Compound	Space group	Theory	Average QTAIM charge of Ca [e]	Average QTAIM charge of Ag [e]	Average QTAIM charge of Al [e]
Ca3Ag4Al7	C2/m	r2SCAN meta-GGA	1.37	-1.76	0.42